surface reaction C2H5(a) → C2H4(a) + H(a) on the N termination of ε-TaN(10-11)
functional: optB88-vdW//rev-vdW-DF2
remark: not checked against measurements
reaction energy at infinite separation of the adsorbed species: -0.80 eV

reaction cyclo[CH(CH(CH3)2)CH2CH2CH(CH3)CH2CH2]* → cyclo[C(CH(CH3)2)CH2CH2CH(CH3)CH2CH2]* + H* on Ru(0001)
functional: rev-vdW-DF2
remark: not checked against measurements
reaction energy at infinite separation of the adsorbed species: 0.18 eV

Ru(CH3CH(CH2)CH3)Cl3* dissociation to RuCl3* and CH3CH(CH2)CH3* on Al-terminated RuAl(100)
functional: rev-vdW-DF2
remark: this method puts whole depositions too far uphill; a bond is so stretched that an adsorbate may be little more than its pieces
reaction energy at infinite separation of the adsorbed species: 0.32 eV

surface reaction Ir(CH2CHCH2)2(ads) + O(ads) → Ir(CH2CHCH2)(ads) + CH2CH(CH2)O(ads) on Ir(111)
functional: optB88-vdW//rev-vdW-DF2
remark: this method puts whole depositions too far uphill
reaction energy at infinite separation of the adsorbed species: 0.21 eV